crystal & space group & case & theory & remark & result \\
\hline
monoclinic ordered In₀.₈₇₅Ga₀.₁₂₅Se₀.₇₅S₀.₂₅ & Pm & phosphorus replacing sulfur (site 2 of 2), 1 out of 4 & SG4 & doubtful: it includes the strain energy of another functional's geometry & substitution energy E_sub 1.86 eV \\
FrAgSnF6 & P312 & - & DFT-r2SCAN & - & electron effective mass m* 0.60 mₑ \\
trigonal Al₆N₅As & P31m & - & r²SCAN+rVV10 & - & theoretical bandgap 3.45 eV \\
cubic Ca₆Mg₂N (1 1 1) surface & Fm3̄m & 17.7 Å thick layer & HSEsol & - & theoretical bandgap 0.00 eV \\
hexagonal Sc₃Cu₃SiGe₂ (101̄0) surface & P6̄2m & 22.2 Å thick layer & DFT-PBEsol & - & specific surface energy 1.87 J/m^2 \\
monoclinic Cu₂CdSiS₂Se₂ & C2 & mercury replacing cadmium, 1 out of 4 & r²SCAN+D3(BJ)-ATM & - & theoretical largest energy gap near the Fermi level 0.769 eV; theoretical energy gap between occupied and unoccupied states 0.769 eV \\
BaLaAgS3 & P21/m & (010) surface, 8.5 Å film & HISS+SOC & - & theoretical bandgap 3.11 eV \\
monoclinic Li₃Ba₂NbN₄ (0 0 1) surface & C2/c & 19.1 Å thick layer & DFT-PBEsol & - & EA 1.33 eV \\
monoclinic La₃LuCo₂Sn₅ & Cm & - & DFT-HSE06 & - & theoretical bandgap 0.00 eV \\
BeAg2SiSe4 & I-4 & Mn substituting for Ag (site 1 of 2), 6.25% Mn & DFT-r2SCAN & - & a-axis length 5.894 Å; unit-cell parameter c 10.29 Å; average nearest-neighbor distance at the 4-coordinate dopant site 2.540 Å; per-atom volume change ΔV/V0 0.018 % \\
tetragonal WFe₂Ni & I4̄m2 & - & r²SCAN+rVV10 & - & D(E) averaged from about 0.2 eV below to about 0.2 eV above EF 0.596 states/eV per atom; mean carrier speed at the Fermi energy 3.657 10⁵ m/s; spin polarisation near the Fermi level -36.28 %; largest local magnetic moment (spin contribution) 2.564 μB \\
ScPtZn & Cmcm & - & DFT-PBEsol & - & D(E) averaged from about 0.4 eV below to about 0.4 eV above EF 0.489 states/eV per atom \\
rhombohedral Sr₃InCrO₆ & R3̄c & cadmium replacing indium, 1 out of 4 & DFT-PBEsol & not the ground state & total magnetic moment per cell 11 μB; largest local magnetic moment (spin contribution) 2.308 μB \\
rhombohedral LaIr₂PdAl₄ & R3̄m & - & DFT-PBEsol & - & B0 120 GPa \\
monoclinic Fe₄PdPtNi₁₀ & P2/m & - & MACE-MPA-0 (machine-learned potential) & - & B0 206 GPa \\
CoAl2TeO8 & Cmmm & - & r²SCAN+rVV10 & - & largest local magnetic moment (spin contribution) 0.652 μB \\
monoclinic Zr₃Zn₄In₂ (0 1 0) surface & C2/m & 8.8 Å thick layer & DFT-HSE06 & doubtful: it includes the strain energy of another functional's geometry & specific surface energy 1.49 J/m^2 \\
TiCoNiZn & F-43m & (110) surface, 6.1 Å film & DFT (LDA) & - & D(E) averaged from about 0.2 eV below to about 0.2 eV above EF 0.850 states/eV per atom \\
rhombohedral PbSnSe₂ (112̄0) surface & R3̄m & 8.5 Å thick layer & DFT (LDA) & - & IP 4.62 eV \\
rhombohedral Ni₃InSnSe₂ & R3̄m & neutral selenium vacancy, 28-atom supercell & DFT-r2SCAN & - & mean radial shift ⟨Δr⟩ of the defect's first neighbours (negative if inward) -0.029 Å; largest displacement of a host atom 0.157 Å \\
hexagonal Zr₅Pb₃As & P6₃/mcm & - & DFT-HSE06 & - & D(E) averaged from about 0.4 eV below to about 0.4 eV above EF 0.402 states/eV per atom \\
tetragonal Nb₂Pd₉Sb & P4/mmm & neutral antisite palladium on the niobium sublattice, 24-atom supercell & r²SCAN+SOC & - & D(E) averaged from about 0.4 eV below to about 0.4 eV above EF 0.493 states/eV per atom \\
cubic AuAgSb & F4̄3m & - & DFT-r2SCAN & - & D(E) averaged from about 0.4 eV below to about 0.4 eV above EF 0.325 states/eV per atom \\
Hf2ZrTaS8 & Cm & Se substituting for S (site 6 of 8), 1 in 16 & r²SCAN+rVV10 & - & D(E) averaged from about 0.4 eV below to about 0.4 eV above EF 0.275 states/eV per atom \\